Simulation summary

| Compound | Space group | Method | Remark | Formation energy referenced to the Cmmm phases of LaPtPd4 and LaPtNi4 [meV atom⁻¹] |
|---|---|---|---|---|
| LaPtNi3Pd | Imma | MACE-MPA-0 (machine-learned potential) | doubtful: the cell and its end members may not have kept one structure | 19.29 |